First-principles data

F6MnPb (space group R-3m) by r2SCAN -> electron band mass 0.89 m_0
Ni5Al (space group Cmmm), -4.5% uniaxial strain along [001], other dimensions held by LDA -> calculated band-gap energy 0.00 eV
CaPZn2 (space group Cm), on the lattice of CaAu2P by PBEsol -> mean nearest-neighbor separation 2.557 Å, mean Zn-site bond distance (CN = 2) 2.413 Å
GeIrSiTi (space group Cmmm) by r2SCAN -> formation enthalpy -0.34 eV per atom
ordered Al0.5In0.5F2 (space group C2/c) by HSE03+SOC -> V/N 13.9 Å^3/atom
ordered Ge0.25Si0.75O2 (space group C2/m), on the lattice of SnSi3O8 by DD-r2SCANH -> calculated E_g (direct) 6.199 eV
IrLiSbSc (space group F-43m) by MACE-MPA-0 (machine-learned potential) -> G_VRH 68.46 GPa, Young's modulus (Voigt–Reuss–Hill average) 178.9 GPa, elastic stiffness constant C11 211.1 GPa, elastic stiffness constant C12 125.9 GPa, elastic stiffness constant C44 94.05 GPa, VRH Poisson's ratio 0.307
Al2MnTl (space group I4/mmm) by HSE06 (remark: not the ground state; without LO-TO splitting) -> highest Γ-point phonon frequency 214 1/cm
ordered CdS0.5Se0.5 (space group I4_1/amd) by HSE06 -> V/N 21.6 Å^3/atom
Mg2CuSn (space group F-43m) by PBEsol -> density ρ 5.056 g/cm³, mean nearest-neighbor separation 2.909 Å, lattice constant a 6.719 Å, mean Mg-site bond distance (CN = 8) 2.909 Å
InFeB2O6 (space group R-3), +2% uniaxial strain along [11-20] by PBEsol+DMFT (remark: not the ground state) -> calculated band-gap energy 4.66 eV
Hf2TiZr6Ag3 (space group Cmmm), -1.5% biaxial strain in the (001) plane by HSE06 -> calculated band-gap energy 0.00 eV
I4K2Te (space group I4/mmm) by LDA -> G_VRH 6.53 GPa, Young's modulus (Voigt–Reuss–Hill average) 16.92 GPa, elastic stiffness constant C11 37.46 GPa, elastic stiffness constant C12 10.03 GPa, elastic stiffness constant C13 3.94 GPa
AgNi2InSb (space group P3m1) by PET-OMat-S (machine-learned potential) -> formation enthalpy -0.10 eV per atom
Pb5SnS4Se2 (space group P-3m1), +2.4% biaxial strain in the (11-20) plane, other dimensions held by PBEsol (remark: doubtful: the gap is so narrow that the bands may be crossed or inverted) -> calculated E_g (direct) 0.147 eV
AlAuF6 (space group R-3) by SevenNet-0 (machine-learned potential) -> formation enthalpy -2.12 eV per atom